DFT results

r2SCAN run on Ta3FeRu4 in Pmmm, 99Ru Mössbauer spectrum finished: average Mössbauer isomer shift (IS) referenced to ruthenium metal = -0.06 mm/s
r2SCAN run on Sc2Ru5GaSi2 in P4/mbm, 99Ru Mössbauer spectrum finished: average Mössbauer isomer shift (IS) referenced to ruthenium metal = -0.39 mm/s